Calculated properties

## BaCaZnP2 (Cmc21), (100) surface, 6.3 Å film
r2SCAN+rVV10 results
ionisation energy: 3.55 eV

## cubic CoHfMoTi (F-43m)
DFT (LDA) results
remark: doubtful: it includes the strain energy of another functional's geometry
E_f: -0.25 eV per atom

## NaBaHgBi (F-43m), (110) surface, 5.7 Å film
r2SCAN+SOC results
remark: doubtful: it includes the strain energy of another functional's geometry
surface energy σ: 0.38 J m⁻²

## tetragonal Al4Au3IrLa2 (P-4m2), neutral iridium-on-lanthanum antisite defect (IrLa), supercell size: 30 atoms
TM results
density of states N(E) averaged over approximately E_F ± 0.4 eV: 0.557 states/eV per atom

## orthorhombic ordered W0.2Mo0.8Ge2 (Fmmm), silicon on the germanium site (SiGe) (next to 5 Ge, 2 Mo and 3 W), 1-in-30 replacement
rev-vdW-DF2 results
remark: doubtful: it includes the strain energy of another functional's geometry
substitutional energy: -0.46 eV

## monoclinic AuSb5Ti10 (C2), neutral antimony vacancy defect (VSb) (next to 2 Au and 8 Ti), supercell size: 32 atoms
optPBE-vdW results
density of states N(E) averaged over approximately E_F ± 0.4 eV: 1.150 states/eV per atom

## hexagonal OSb2Sr2Zn2 (P63/mmc), neutral strontium self-interstitial (Sr(i)), supercell size: 42 atoms
DFT (PBEsol) results
remark: doubtful
net spin magnetic moment per cell: 0.261 μ_B
largest local magnetic moment (spin contribution): 0.007 μ_B

## LuTaN2O (Pmc21), neutral N vacancy (site 2 of 3), 40-atom cell, from the pure elements
DFT (PBEsol) results
defect formation enthalpy ΔH_f: 3.37 eV

## orthorhombic BiIn2Pd8 (Cmmm), zinc on the indium site (ZnIn), 1-in-6 replacement
BEEF-vdW results
remark: doubtful: it includes the strain energy of another functional's geometry
substitutional energy: 0.59 eV

## rhombohedral CdInSbSe (R3m), (11-20) face, t_film = 13.4 Å
PET-OMat-S (machine-learned potential) results
surface energy σ: 0.25 J m⁻²

## monoclinic Mn2O6SbV (P21/c)
DFT (r2SCAN) results
remark: not the ground state
largest local magnetic moment (spin contribution): 4.347 μ_B

## Mn3NiSe6 (R-3)
DFT (PBEsol) results
total magnetic moment per atom: 0.84 μB per atom

## monoclinic GeS2Sc6Te3 (C2)
PET-OMat-S (machine-learned potential) results
transverse sound velocity v_t of the polycrystalline aggregate: 2.726 km s⁻¹
Debye temperature (elastic): 321.1 K

## orthorhombic AgY5Zn2 (Fmmm), lutetium on the yttrium site (LuY) (15-fold site), 1-in-20 replacement
r2SCAN+SOC results
remark: doubtful: it includes the strain energy of another functional's geometry
substitutional energy: 0.09 eV

## tetragonal ordered Cd0.5Zn0.5Te (I-42d)
hybrid DFT (HSE06) results
computed E_g: 1.78 eV

## ScInGe2O7 (C2), neutral In interstitial, 33-atom cell, from the pure elements
N12 results
remark: doubtful: it includes the strain energy of another functional's geometry
defect formation enthalpy ΔH_f: 3.96 eV